Simulation summary

We ran rev-vdW-DF2 on CH3C(CH3)CH3 adsorbed on N-terminated ε-TaN(10-11) (remark: this method missed its lab check) and found that its energy of formation from CH4(g) and H2(g) is 1.62 eV.
When SiCl/C49-TiSi2(021) (Si-terminated, a < c < b) is calculated with r²SCAN+rVV10//rev-vdW-DF2 (remark: the same calculation in rev-vdW-DF2 missed its lab check), the formation energy relative to SiH4(g), HCl(g) and H2(g) is -1.58 eV.
When Cl at an interstitial site in amorphous Ga-Zn oxide (Ga:Zn = 1:5 at. ratio) (site with chloride when q = -1, Cl–Zn bond lengths 2.25 and 2.62 Å, n-type limit with EF at the CBM, vs. 1/2 Cl2) is calculated with HSE (remark: a learned potential made the glass; not checked against measurements; one site in one model), the energy of formation for charge state -1 is -1.51 eV.
We ran r²SCAN on substitutional N on the O site in amorphous In-Ga-O (In:Ga = 1:1) (O site, d(Ga–O) = 1.85, 1.88, 2.04 Å in the defect-free cell, EF = E_CBM, chemical potentials from ½N2 and ½O2) (remark: a learned potential made the glass; not checked against measurements, and a related check on crystals missed; one site in one model) and found that its energy of formation for charge state +1 is 4.59 eV and its energy of formation for charge state -1 is 3.93 eV.
We ran r²SCAN+rVV10//rev-vdW-DF2 on SiH3SiH2 adsorbed on Ni-terminated δ-Ni2Si(100) (axes b < a < c) (remark: the same calculation in rev-vdW-DF2 missed its lab check; a bond is so stretched that an adsorbate may be little more than its pieces) and found that its energy of formation from SiH4(g) and H2(g) is -3.12 eV.
When an intact O2 molecule in the interstitial space of amorphous In–Ga–Zn oxide (In/Ga/Zn = 5/1/6) (void-adjacent site average, EF = E_CBM, vs. O2(g)) is calculated with HISS (remark: a learned potential made the glass; not checked against measurements, and a related check on crystals missed; without dispersion), the energy of formation for charge state 0 is 1.19 eV, the energy of formation for charge state -1 is 0.01 eV and the energy of formation for charge state -2 is -0.70 eV.
We ran RPBE//rev-vdW-DF2 on adsorbed cyclo[CH2CH2CH2CHCH2CH2CHCH] on the Si-terminated PtSi(011) surface (axes b < a < c) (remark: the same calculation in rev-vdW-DF2 missed its lab check) and found that its energy of formation from CH4(g) and H2(g) is 8.10 eV.
We ran r²SCAN+rVV10//rev-vdW-DF2 on AlF2 adsorbed on Rh(211) (remark: the same calculation in rev-vdW-DF2 missed its lab check; the slab's lower magnetic state isn't used) and found that its formation energy with Al(s), HF(g) and H2(g) as reference states is -4.86 eV.
When one added water molecule (whole or as two hydroxyls) in amorphous Ga-Zn oxide (Ga:Zn = 5:1) (at a site beside a void where it rests at charge 0 as two hydroxyls, with O bonded to Ga at 1.91 Å, Zn at 2.08 Å, and O bonded to Ga at 1.95 Å, Zn at 2.08 Å, Ga at 2.09 Å, Fermi level at the conduction band minimum, against water vapour) is calculated with r²SCAN (remark: a learned potential made the glass; not checked against measurements, and a related check on crystals missed; without dispersion; one site in one model), the energy of formation for charge state 0 is -0.78 eV.
When fluorine interstitial (F_i) in a-In-Ga-Zn-O with In:Ga:Zn = 1:3:6 (fluoride site at q = -1, F–Zn bond lengths 2.06, 2.09 and 2.23 Å, EF at the CBM, referenced to ½F2) is calculated with DD-PBE0 (remark: a learned potential made the glass; not checked against measurements; one site in one model), the energy of formation for charge state -1 is -4.14 eV.
When CH2CHC on the Ni/Si-terminated NiSi(010) surface (b < a < c setting) is calculated with RPBE//rev-vdW-DF2 (remark: the same calculation in rev-vdW-DF2 missed its lab check), the energy of formation from CH4(g) and H2(g) is 3.46 eV.
When an O vacancy occupied by two H in amorphous In-Ga-Zn oxide with In:Ga:Zn = 2:3:1 (averaged over sites, EF = CBM, ½O2 and ½H2 references) is calculated with r²SCAN (remark: a learned potential made the glass; not checked against measurements), the energy of formation for charge state +2 is 2.72 eV and the energy of formation for charge state 0 is 4.08 eV.
We ran optB88-vdW//rev-vdW-DF2 on CH3NHC on the (111) surface of copper (remark: the same calculation in rev-vdW-DF2 missed its lab check) and found that its formation energy relative to CH4(g), NH3(g) and H2(g) is 2.99 eV.
We ran r²SCAN+rVV10//rev-vdW-DF2 on SiHF on the (211) surface of iridium (remark: the same calculation in rev-vdW-DF2 missed its lab check; some starts fell apart, so it may be short-lived) and found that its formation energy relative to HF(g), SiH4(g) and H2(g) is -3.46 eV.
We ran optB88-vdW//rev-vdW-DF2 on Al/Ni-terminated NiAl(110) with adsorbed Al(CH2CHCH2)(CH3) (remark: the same calculation in rev-vdW-DF2 missed its lab check) and found that its formation energy with Al(s), CH4(g) and H2(g) as reference states is 2.40 eV.
When N/Ti-terminated TiN(100) with adsorbed TiNCl is calculated with rev-vdW-DF2 (remark: this method missed its lab check), the E_form using solid Ti and HCl, NH3 and H2 gases as references is -1.69 eV.